orthorhombic Sc5Zr3 (space group Cmmm) by r2SCAN -> Re εr at 633 nm wavelength -3.9, imaginary part of the dielectric constant at a wavelength of 633 nm 16
Rb3Y2ThS6 (space group C2/m) by r2SCAN+rVV10 -> Re εr at 633 nm wavelength 3.6, imaginary part of the dielectric constant at a wavelength of 633 nm 0.13
NbPt12Ga3 (space group P4/mmm) by r2SCAN -> Re εr at 633 nm wavelength 12, imaginary part of the dielectric constant at a wavelength of 633 nm 37
cubic HoBe13 (space group Fm-3c) by r2SCAN -> Re εr at 633 nm wavelength 3.7, imaginary part of the dielectric constant at a wavelength of 633 nm 17
monoclinic La2Rh2Ga (space group C2/c) by r2SCAN -> Re εr at 633 nm wavelength 1.2, imaginary part of the dielectric constant at a wavelength of 633 nm 20
tetragonal Ti3PdN (space group I4/mcm) by r2SCAN -> Re εr at 633 nm wavelength 1.1, imaginary part of the dielectric constant at a wavelength of 633 nm 16
Y4SiPTe2 (space group P2/m) by r2SCAN+rVV10 -> Re εr at 633 nm wavelength 6.9, imaginary part of the dielectric constant at a wavelength of 633 nm 9.3
CoSi4 (space group I4/mmm) by r2SCAN -> Re εr at 633 nm wavelength 1.5, imaginary part of the dielectric constant at a wavelength of 633 nm 17
trigonal Zr3CN2 (space group P-3m1) by r2SCAN -> Re εr at 633 nm wavelength -5.3, imaginary part of the dielectric constant at a wavelength of 633 nm 2.0
rhombohedral BaCaPdAg (space group R3m) by r2SCAN -> Re εr at 633 nm wavelength -5.0, imaginary part of the dielectric constant at a wavelength of 633 nm 9.5
monoclinic BaRh2Bi2 (space group P2_1/m) by r2SCAN+rVV10 -> Re εr at 633 nm wavelength -4.2, imaginary part of the dielectric constant at a wavelength of 633 nm 13
Ni2CoSb (space group P4/mmm) by r2SCAN -> Re εr at 633 nm wavelength 0.53, imaginary part of the dielectric constant at a wavelength of 633 nm 21
tetragonal Zr5Pt (space group P4/mmm) by r2SCAN -> Re εr at 633 nm wavelength -7.1, imaginary part of the dielectric constant at a wavelength of 633 nm 22
hexagonal Sr2CuAuP2 (space group P-6m2) by r2SCAN -> Re εr at 633 nm wavelength 20, imaginary part of the dielectric constant at a wavelength of 633 nm 7.2
cubic MgNbNi2 (space group Fm-3m) by r2SCAN -> Re εr at 633 nm wavelength 8.6, imaginary part of the dielectric constant at a wavelength of 633 nm 25
monoclinic SnIrSe4 (space group C2/m) by r2SCAN+rVV10 -> Re εr at 633 nm wavelength 11, imaginary part of the dielectric constant at a wavelength of 633 nm 3.3
cubic ordered Hf0.5Ti0.5Cr2 (space group F-43m) by r2SCAN -> Re εr at 633 nm wavelength -9.3, imaginary part of the dielectric constant at a wavelength of 633 nm 46
ZrPd8Sn2 (space group C2/m) by r2SCAN -> Re εr at 633 nm wavelength 2.5, imaginary part of the dielectric constant at a wavelength of 633 nm 23
rhombohedral Sc16O15 (space group R-3m) by r2SCAN -> Re εr at 633 nm wavelength -12, imaginary part of the dielectric constant at a wavelength of 633 nm 3.3
tetragonal Ca2Rh4GaAs3 (space group P-4m2) by r2SCAN -> Re εr at 633 nm wavelength -5.4, imaginary part of the dielectric constant at a wavelength of 633 nm 14
tetragonal LaNiRhSnP (space group P4/nmm) by r2SCAN -> Re εr at 633 nm wavelength 3.2, imaginary part of the dielectric constant at a wavelength of 633 nm 19
cubic Ca3Pd20Si6 (space group Fm-3m) by r2SCAN -> Re εr at 633 nm wavelength -6.7, imaginary part of the dielectric constant at a wavelength of 633 nm 14
tetragonal VNi4Pt4 (space group I4/mmm) by r2SCAN -> Re εr at 633 nm wavelength -15, imaginary part of the dielectric constant at a wavelength of 633 nm 37
Hf2Zn3In3 (space group Pmmm) by r2SCAN -> Re εr at 633 nm wavelength 10, imaginary part of the dielectric constant at a wavelength of 633 nm 29
hexagonal LaPdIn (space group P-62m) by r2SCAN -> Re εr at 633 nm wavelength -0.21, imaginary part of the dielectric constant at a wavelength of 633 nm 20
YRh3Sn2 (space group P6mm) by r2SCAN -> Re εr at 633 nm wavelength -4.5, imaginary part of the dielectric constant at a wavelength of 633 nm 14
tetragonal ErCuSb2 (space group P4/nmm) by r2SCAN -> Re εr at 633 nm wavelength 5.4, imaginary part of the dielectric constant at a wavelength of 633 nm 17
Sc2TaRu3 (space group P4/mmm) by r2SCAN -> Re εr at 633 nm wavelength 6.0, imaginary part of the dielectric constant at a wavelength of 633 nm 26
tetragonal Ca2Ni5C3 (space group P4/mbm) by r2SCAN -> Re εr at 633 nm wavelength -5.4, imaginary part of the dielectric constant at a wavelength of 633 nm 13
Sr4SbAs (space group P4/mmm) by r2SCAN+rVV10 -> Re εr at 633 nm wavelength 4.8, imaginary part of the dielectric constant at a wavelength of 633 nm 3.0
NaCl-type TbS by r2SCAN -> Re εr at 633 nm wavelength -8.2, imaginary part of the dielectric constant at a wavelength of 633 nm 1.6
orthorhombic CaNiZn2 (space group Cmcm) by r2SCAN -> Re εr at 633 nm wavelength -8.7, imaginary part of the dielectric constant at a wavelength of 633 nm 13